{"compound": "Cl8K2PdZn2", "space_group": "C2/m", "method": "DFT-PBEsol", "volume [Å³/atom]": 28}
{"compound": "Ta2W2MoN5", "space_group": "P-6m2", "system": "Zr substituting for Ta, 1 in 8", "method": "DFT-r2SCAN", "remark": "doubtful: the cells may differ in a second way, such as a distortion that only some of them made, so their differences needn't come from the stated change", "substitution energy [eV]": -1.3}
{"compound": "Br2ClIn2K", "space_group": "I4/mmm", "system": "Ca incorporated on the K sublattice, 1 of 5 replaced", "method": "DFT-r2SCAN", "lattice constant a [Å]": 4.618, "lattice constant c [Å]": 19.75, "mean distance from the doped site to its 6 nearest neighbours [Å]": 2.846, "change in volume per atom [%]": 0.407}
{"compound": "Y2AuCuSi2", "space_group": "P-6m2", "system": "(11-20) surface, 4.2 Å film", "method": "DFT-PBEsol", "ionization energy [eV]": 4.1}
{"compound": "Au2MgSc(110)", "space_group": "Fm-3m", "system": "t_film = 11.7 Å", "method": "DFT-r2SCAN", "surface energy [J/m2]": 1.1}
{"compound": "AgGa2Sc2", "space_group": "C2/m", "system": "Ti incorporated on the Sc sublattice (next to 4 Ag and 6 Ga), 1 of 12 replaced", "method": "DFT-PBEsol", "density of states within about 0.4 eV of the Fermi level [states/eV per atom]": 0.684}
{"compound": "NbO4V(001)", "space_group": "I4_1/a", "system": "t_film = 12.6 Å", "method": "BEEF-vdW", "largest spin moment on one atom [μB]": 1.817}
{"compound": "AgBrCl", "space_group": "Cm", "system": "sheet, 4 layers", "method": "HSE06+D3(BJ)", "remark": "doubtful", "work function [eV]": 6.7}
{"compound": "GeHgMgP4Pb", "space_group": "I-4", "method": "MS1", "volume [Å³/atom]": 24}
{"compound": "CoCr3", "system": "(001)-oriented slab, thickness ≈ 8 Å, indexed as {110} in the underlying cubic cell, Cu substituted for the outermost Co", "method": "DFT (LDA)", "remark": "doubtful", "work function [eV]": 4.9}
{"compound": "BiC2Y4Zn", "space_group": "P-6m2", "system": "Zr incorporated on the Y sublattice (site 2 of 2), 1 of 16 replaced", "method": "DFT-HSE06", "remark": "doubtful: it includes the strain energy of another functional's geometry", "substitution energy [eV]": -0.8}
{"compound": "ordered PtSe0.125S0.875", "space_group": "P1", "method": "DFT-HSE06", "theoretical band gap [eV]": 1.2}
{"compound": "Zn2PBr", "space_group": "P-4m2", "system": "neutral P-on-Zn antisite, 32-atom cell, from the pure elements", "method": "DFT-PBEsol", "defect formation energy [eV]": 1.8}
{"compound": "Pd2S2Y7(010)", "space_group": "Imm2", "system": "t_film = 7.4 Å", "method": "DFT-r2SCAN", "density of states within about 0.2 eV of the Fermi level [states/eV per atom]": 1.163}
{"compound": "Ir4Rh(110)", "space_group": "I4/m", "system": "t_film = 4.3 Å", "method": "DFT-r2SCAN", "density of states within about 0.2 eV of the Fermi level [states/eV per atom]": 1.752}
{"compound": "In4PtSr(110)", "space_group": "Cmcm", "system": "t_film = 8.8 Å", "method": "WC", "remark": "doubtful", "density of states within about 0.2 eV of the Fermi level [states/eV per atom]": 0.553}
{"compound": "rammelsbergite (As2Ni)", "system": "(100) face, t_film = 11.8 Å", "method": "DFT (LDA)", "work function [eV]": 5.0}
{"compound": "BaO12Sn4SrTi2", "space_group": "I4mm", "method": "DFT-PBEsol", "volume [Å³/atom]": 13}
{"compound": "Ag3Cu3P2S8", "space_group": "P1", "system": "Hg incorporated on the Cu sublattice (site 2 of 3), 1 of 6 replaced", "method": "DFT-r2SCAN", "remark": "doubtful: the result may have an error that comes from the set-up or the analysis", "mean distance from the doped site to its 4 nearest neighbours [Å]": 2.734}
{"compound": "Cl4Cs2Pd", "space_group": "P4/mmm", "system": "Rb incorporated on the Cs sublattice, Rb doping level: 12.5%", "method": "DFT-HSE06", "theoretical widest gap near the Fermi level [eV]": 3.417, "theoretical gap between filled and empty levels [eV]": 3.417}
{"compound": "FrK2NbO4", "space_group": "I-42m", "method": "DFT (LDA)", "remark": "doubtful: it includes the strain energy of another functional's geometry", "energy of formation [eV/atom]": -2.4}
{"compound": "Y2Fe2CSi2", "space_group": "C2/m", "system": "neutral Y-on-Fe antisite, 28-atom cell", "method": "HSE12", "density of states within about 0.4 eV of the Fermi level [states/eV per atom]": 0.270}
{"compound": "Al2GaHf3PdRh2", "space_group": "Cm", "system": "Mn incorporated on the Rh sublattice, 1 of 6 replaced", "method": "DFT-PBEsol", "substitution energy [eV]": 1.6}
{"compound": "Ni3RuY4(110)", "space_group": "P4/mmm", "system": "t_film = 9.5 Å", "method": "DFT-PBEsol", "density of states within about 0.2 eV of the Fermi level [states/eV per atom]": 0.711}